Simulation summary

Compound, System, Theory, Remark, Result
amorphous In-Ga-Zn oxide (In:Ga:Zn = 3:1:1), "O atom (bonded to 3 In and 1 Zn; 2.73 Å from the defect) at interstitial H (charge -1; as H on metal; nearest metals In at 1.8 Å, In at 2.3 Å, In at 2.7 Å, In at 3.0 Å and Ga at 3.2 Å)", DFT (r2SCAN), "not checked against measurements; a learned potential made the glass; usually not the lowest form at this charge; without the cell's charged background, about 0.2 eV higher per unit of positive charge; with the core hole its sign may differ", "initial-state O 1s core-level binding energy shift relative to the O average in the defect-free film 0.41 eV; initial-state contribution to the O 1s binding energy shift, referenced to the same atom with no defect present -0.12 eV"
amorphous ternary oxide containing indium and zinc in a mole ratio of 2 to 1, "O atom (bonded to 3 In and 1 Zn; to 2 In and 2 Zn without the defect; 2.44 Å from the defect) at an O vacancy holding one H (charge +1; as H on metal; the missing O was bonded to 2 In and 2 Zn; nearest metals Zn at 1.8 Å, Zn at 2.0 Å, In at 2.1 Å, In at 3.0 Å and In at 3.7 Å)", DFT (r2SCAN), "not checked against measurements; a learned potential made the glass; includes a lasting rearrangement of the glass; without the cell's charged background, about 0.2 eV higher per unit of positive charge; with the core hole its sign may differ", "initial-state O 1s core-level binding energy shift relative to the O average in the defect-free film 0.07 eV; initial-state contribution to the O 1s binding energy shift, referenced to the same atom with no defect present 0.21 eV"
amorphous ternary oxide containing indium and gallium in a mole ratio of 2 to 1, "O atom (bonded to 3 In and 1 Ga; 3.58 Å from the defect) at interstitial H (charge -1; as a hydroxyl; nearest metals Ga at 2.3 Å, In at 2.4 Å, In at 2.5 Å, In at 2.7 Å and In at 2.8 Å)", DFT (r2SCAN), "not checked against measurements; a learned potential made the glass; it may ionize in a larger cell; metals trap two of the electrons, and in HSE06 such forms are almost never as stable as charge +1; without the cell's charged background, about 0.2 eV higher per unit of positive charge; with the core hole its sign may differ", "initial-state O 1s core-level binding energy shift relative to the O average in the defect-free film -0.12 eV; initial-state contribution to the O 1s binding energy shift, referenced to the same atom with no defect present -0.08 eV"
amorphous In-Ga-Zn-O (In:Ga:Zn = 2:1:2), "O atom (bonded to 2 In and 1 Ga; 3.19 Å from the defect) at an O vacancy holding one H (charge +1; as H on metal; the missing O was bonded to 1 In, 1 Ga and 1 Zn; nearest metals Ga at 1.9 Å, Zn at 2.2 Å, Zn at 2.7 Å, In at 3.0 Å and Ga at 3.7 Å)", DFT (r2SCAN), "not checked against measurements; a learned potential made the glass; without the cell's charged background, about 0.2 eV higher per unit of positive charge; with the core hole its sign may differ", "initial-state O 1s core-level binding energy shift relative to the O average in the defect-free film 0.42 eV; initial-state contribution to the O 1s binding energy shift, referenced to the same atom with no defect present 0.01 eV"
amorphous ternary oxide containing indium and gallium in a mole ratio of 1 to 2, "O atom (bonded to 2 In and 1 Ga; to 3 In and 1 Ga without the defect; 2.53 Å from the defect) at interstitial H (charge -1; as H on metal; nearest metals In at 1.7 Å, In at 2.3 Å, Ga at 3.0 Å, In at 3.1 Å and Ga at 3.1 Å)", DFT (r2SCAN), "not checked against measurements; a learned potential made the glass; usually not the lowest form at this charge; without the cell's charged background, about 0.2 eV higher per unit of positive charge; with the core hole its sign may differ", "initial-state O 1s core-level binding energy shift relative to the O average in the defect-free film -0.28 eV; initial-state contribution to the O 1s binding energy shift, referenced to the same atom with no defect present -0.35 eV"
amorphous In-Ga-Zn oxide (In:Ga:Zn = 1:3:2), "O atom (bonded to 2 Ga and 2 Zn; 3.34 Å from the defect) at an O vacancy with one H 3.8 Å away (charge -1; as H on metal; the missing O was bonded to 3 Ga; the metals nearest to the vacant site are Ga at 1.4 Å, In at 2.1 Å, Zn at 2.4 Å, Ga at 3.3 Å and Ga at 3.4 Å)", DFT (r2SCAN), "not checked against measurements; a learned potential made the glass; metals trap two of the electrons, and in HSE06 such forms are almost never as stable as charge +1; without the cell's charged background, about 0.2 eV higher per unit of positive charge; with the core hole its sign may differ", "initial-state O 1s core-level binding energy shift relative to the O average in the defect-free film -0.42 eV; initial-state contribution to the O 1s binding energy shift, referenced to the same atom with no defect present -0.09 eV"
amorphous ternary oxide containing gallium and zinc in a mole ratio of 5 to 1, "O atom (neighbours Ga at 1.88 Å (which has 4 O), Ga at 1.90 Å (3 O), Zn at 2.03 Å (4 O), Ga at 2.21 Å (5 O); 2.71 Å from the defect) at interstitial H (charge -1; as H on metal; nearest metals Ga at 1.5 Å, Ga at 2.7 Å, Ga at 2.8 Å, Ga at 3.2 Å and Zn at 3.4 Å)", DFT (r2SCAN), "not checked against measurements; a learned potential made the glass; usually not the lowest form at this charge; without the cell's charged background, about 0.2 eV higher per unit of positive charge; with the core hole its sign may differ", "initial-state O 1s core-level binding energy shift relative to the O average in the defect-free film 0.67 eV; initial-state contribution to the O 1s binding energy shift, referenced to the same atom with no defect present 0.56 eV"
reduced-density amorphous InGaZnO4 (ρ = 5.24 g cm⁻³), "O atom (bonded to 4 In; to 2 In and 1 Ga without the defect; 2.11 Å from the defect) at an O vacancy with one H 3.9 Å away (charge -1; as H on metal; the missing O was bonded to 2 In and 1 Ga; the metals nearest to the vacant site are In at 1.6 Å, In at 2.0 Å, In at 2.9 Å, In at 3.5 Å and Ga at 3.5 Å)", DFT (r2SCAN), "not checked against measurements; a learned potential made the glass; metals trap two of the electrons, and in HSE06 such forms are almost never as stable as charge +1; without the cell's charged background, about 0.2 eV higher per unit of positive charge; with the core hole its sign may differ", "initial-state O 1s core-level binding energy shift relative to the O average in the defect-free film -0.08 eV; initial-state contribution to the O 1s binding energy shift, referenced to the same atom with no defect present -0.15 eV"
amorphous In2O3, "O atom (bonded to 3 In; 3.49 Å from the defect) at interstitial H (charge +1; as a hydroxyl; nearest metals In at 2.7 Å, In at 2.7 Å, In at 2.7 Å, In at 3.2 Å and In at 3.8 Å)", DFT (r2SCAN), "not checked against measurements; a learned potential made the glass; the structure isn't a minimum in HSE06; without the cell's charged background, about 0.2 eV higher per unit of positive charge; with the core hole its sign may differ", "initial-state O 1s core-level binding energy shift relative to the O average in the defect-free film -0.24 eV; initial-state contribution to the O 1s binding energy shift, referenced to the same atom with no defect present 0.01 eV"
HfO2/SiO2 on (001) Si0.5Ge0.5 coherently strained to silicon, model's only O atom bonded to three Hf in the amorphous SiO2 on the channel's lower face in a stack, PBEsol on HSE06 geometries, atoms' shifts narrowly missed their lab check; one small model of the interface; the alloy is an ordered stand-in; includes this model's interface dipole, initial-state O 1s binding-energy shift (relative to the mean line inside the amorphous SiO2 on the channel's upper face) 0.01 eV
amorphous In-Ga-Zn-O (In:Ga:Zn = 5:1:6), "O atom (bonded to 2 In and 2 Zn; 3.85 Å from the defect) at interstitial H (charge -1; as H on metal; nearest metals Zn at 1.6 Å, In at 2.0 Å, In at 3.3 Å, In at 3.3 Å and Zn at 3.4 Å)", DFT (r2SCAN), "not checked against measurements; a learned potential made the glass; usually not the lowest form at this charge; without the cell's charged background, about 0.2 eV higher per unit of positive charge; with the core hole its sign may differ", "initial-state O 1s core-level binding energy shift relative to the O average in the defect-free film 0.02 eV; initial-state contribution to the O 1s binding energy shift, referenced to the same atom with no defect present -0.04 eV"
amorphous In-Ga-Zn-O (In:Ga:Zn = 1:4:1), "O atom (bonded to 3 Ga; to 1 In and 2 Ga without the defect; 2.79 Å from the defect) at interstitial H (charge -1; as a hydroxyl; nearest metals Ga at 2.3 Å, Ga at 2.5 Å, Ga at 2.5 Å, Ga at 2.6 Å and Ga at 2.7 Å)", DFT (r2SCAN), "not checked against measurements; a learned potential made the glass; it may ionize in a larger cell; metals trap two of the electrons, and in HSE06 such forms are almost never as stable as charge +1; without the cell's charged background, about 0.2 eV higher per unit of positive charge; with the core hole its sign may differ", "initial-state O 1s core-level binding energy shift relative to the O average in the defect-free film -0.31 eV; initial-state contribution to the O 1s binding energy shift, referenced to the same atom with no defect present -0.12 eV"